First-principles data

When Al5GaP6 (aluminum gallium phosphide) in P31m (cell parameters taken from Al5GaAs6) is calculated with PET-MAD-S 1.6 (machine-learned potential), the Hill-averaged shear modulus G_H is 44.45 GPa, the E_VRH is 104.1 GPa, the C11 is 118.3 GPa, the C12 is 27.82 GPa, the C13 is 13.25 GPa and the C33 is 129.3 GPa.
We ran MACE-MPA-0 (machine-learned potential) on cubic perovskite cesium calcium chloride and found that its Hill-averaged shear modulus G_H is 12.24 GPa, its E_VRH is 31.24 GPa, its C11 is 49.24 GPa, its C12 is 10.31 GPa, its C44 is 8.89 GPa and its Voigt-Reuss-Hill Poisson ratio ν_VRH is 0.276.
When GaAl4As5 (gallium aluminum arsenide) in Imm2 is calculated with PET-MAD-S 1.6+D3(BJ) (machine-learned potential), the Hill-averaged shear modulus G_H is 40.32 GPa, the E_VRH is 101.4 GPa, the Voigt-Reuss-Hill Poisson ratio ν_VRH is 0.257, the estimated Vickers hardness (empirical correlation) is 6.088 GPa, the longitudinal sound speed in the polycrystalline material is 5.507 km/s and the transverse sound velocity v_t of the polycrystalline aggregate is 3.149 km/s.
When SnBi2Se4 in Cmme is calculated with PET-MAD-S 1.6 (machine-learned potential), the Hill-averaged shear modulus G_H is 24.43 GPa, the E_VRH is 62.72 GPa, the Γ-point frequency of the computational cell's topmost phonon branch is 161.1 cm-1, the energy per atom referenced to the I-4m2 atomic arrangement is -4.947 meV/atom, the Voigt-Reuss-Hill Poisson ratio ν_VRH is 0.284 and the longitudinal sound speed in the polycrystalline material is 3.422 km/s.
We ran BLYP on InGaN2 (indium gallium nitride) in P3m1 and found that its Hill-averaged shear modulus G_H is 69.27 GPa, its E_VRH is 174.1 GPa, its C11 is 213.5 GPa, its C12 is 77.15 GPa, its C13 is 60.59 GPa and its C33 is 251.7 GPa.
When Ba2ScSbO6 in P4/mmm is calculated with PBEsol, the Hill-averaged shear modulus G_H is 94.30 GPa, the E_VRH is 231.8 GPa, the C11 is 286.4 GPa, the C12 is 79.92 GPa and the C13 is 74.57 GPa.
We ran MACE-MPA-0 (machine-learned potential) on Ta3Nb3Ga2 intermetallic in Pmm2 and found that its Hill-averaged shear modulus G_H is 63.63 GPa and its E_VRH is 163.3 GPa.
We ran EAM (force field) on L12 PtCu3 and found that its Hill-averaged shear modulus G_H is 51.70 GPa, its E_VRH is 140.3 GPa, its C11 is 196.4 GPa, its C12 is 146.4 GPa, its C44 is 83.79 GPa and its Voigt-Reuss-Hill Poisson ratio ν_VRH is 0.357.
We ran PET-MAD-S 1.6 (machine-learned potential) on Sc3GaC in Pm-3m and found that its Hill-averaged shear modulus G_H is 91.01 GPa, its E_VRH is 213.4 GPa, its C11 is 255.0 GPa, its C12 is 35.37 GPa, its C44 is 80.26 GPa and its Voigt-Reuss-Hill Poisson ratio ν_VRH is 0.172.
We ran r2SCAN on Cd2SSe in R-3m and found that its Hill-averaged shear modulus G_H is 35.72 GPa, its E_VRH is 92.59 GPa, its C11 is 122.2 GPa, its C12 is 51.65 GPa and its C13 is 53.05 GPa.
We ran LDA on niobium arsenide in I41md (cell parameters taken from NbP) and found that its Hill-averaged shear modulus G_H is 112.8 GPa, its E_VRH is 298.3 GPa, its C11 is 434.3 GPa, its C12 is 254.3 GPa, its C13 is 212.6 GPa and its C33 is 338.1 GPa.
When Zn4SnSiO8 in I-4 is calculated with SevenNet-0 (machine-learned potential), the Hill-averaged shear modulus G_H is 31.08 GPa, the E_VRH is 85.30 GPa, the C11 is 133.2 GPa, the C12 is 98.11 GPa, the C13 is 98.54 GPa and the C33 is 145.2 GPa.